Computed values

formula	space group	theory	result
barium calcium telluride Ba₂CaTe₃	Fddd, no. 70	r2SCAN+rVV10 shifted to the HSE06 gap	refractive index na at 589 nm 2.60; index of refraction for b-polarized light (589 nm) 2.59; n (E ∥ c, λ = 589 nm) 2.59
MnC6O6N2H6S2F6	P-1	r2SCAN+U+rVV10 shifted to the HSE06 gap	589 nm index of refraction with vibration direction nearly normal to (001) 1.49; n(589 nm) at 47° from the a axis 1.52; index of refraction at 589 nm along a principal axis tilted 33° from b 1.65
barium lead oxide BaPb₃O₄	P6̄2c, no. 190	r2SCAN shifted to the HSE06 gap	no(589 nm) 2.40; n (E ∥ c, λ = 589 nm) 2.42
rubidium copper uranium sulfide Rb₂Cu₂US₄	C2/m, no. 12	r2SCAN shifted to the HSE06 gap	589 nm index of refraction with vibration direction nearly normal to (001) 2.21; n(589 nm) at 3° from the a axis 2.63; index of refraction for b-polarized light (589 nm) 2.68
CaGeVO5	C2/c	r2SCAN+U shifted to the HSE06 gap	refractive index at 589 nm normal to the bc plane 1.99; index of refraction for b-polarized light (589 nm) 1.99; n (E ∥ c, λ = 589 nm) 2.35
MgCdIn4S8	R3m	r2SCAN shifted to the HSE06 gap	no(589 nm) 2.70; n (E ∥ c, λ = 589 nm) 2.68
O₄PPu monazite	-	r2SCAN shifted to the HSE06 gap	index of refraction for b-polarized light (589 nm) 1.83; 589 nm index of refraction with vibration direction nearly normal to (001) 1.83; n(589 nm) at 9° from the a axis 1.85
gold vanadium oxide AuVO₄	Cc, no. 9	r2SCAN+rVV10 shifted to the HSE06 gap	index of refraction for b-polarized light (589 nm) 2.06; index of refraction at 589 nm for light polarized 30° from the c-axis 2.18; n(589 nm) at 13° from the a axis 2.71
lead yttrium copper telluride PbYCuTe₃	Cmcm, no. 63	r2SCAN shifted to the HSE06 gap + spin-orbit coupling	refractive index na at 589 nm 4.63; index of refraction for b-polarized light (589 nm) 4.52; n (E ∥ c, λ = 589 nm) 4.02
FrK₂Ag₃Bi₂ intermetallic	R3̄m, no. 166	r2SCAN+rVV10 shifted to the HSE06 gap	no(589 nm) 3.97; n (E ∥ c, λ = 589 nm) 5.16
Cr₄F₁₁O	P2, no. 3	r2SCAN+U shifted to the HSE06 gap	refractive index at 589 nm normal to the bc plane 1.67; index of refraction for b-polarized light (589 nm) 1.68; n (E ∥ c, λ = 589 nm) 2.11
strontium hafnium oxide Sr₄Hf₃O₁₀	I4/mmm, no. 139	r2SCAN shifted to the HSE06 gap	no(589 nm) 1.95; n (E ∥ c, λ = 589 nm) 1.96